DFT results

[r2SCAN+U] MgCr2O6 in C2/m: average Bader volume of Mg = 5.1 Å³, average Bader volume of Cr = 7.1 Å³, average Bader volume of O = 15.3 Å³
[r²SCAN] VPt12Zn3 in P4/mmm: maximum spin moment within an atomic sphere = 1.19 μB